ordered LaIn$_{0.5}$Ga$_{0.5}$ (space group Fm$\bar{3}$m, cubic) was studied in r2SCAN meta-GGA, where its imaginary part of the interband dielectric function at 3 eV equals 10 and its imaginary part of the interband dielectric function at 5 eV equals 6.5.